DFT results

ordered MoSe₁.₅Te₀.₅ (space group P3m1, No. 156) (P3m1 chemical order, 15% hetero-pairs) was studied in LDA (remark: doubtful: it includes the strain energy of another functional's geometry), where its E_rel (reference: P3m1 ordering, 6% unlike pairs) equals -0.041 meV per atom. W2Se3Te (space group P3m1) (P3m1 order with 24% unlike pairs) was studied in rev-vdW-DF2, where its E_rel (reference: P3m1 ordering, 6% unlike pairs) equals -0.008 meV per atom.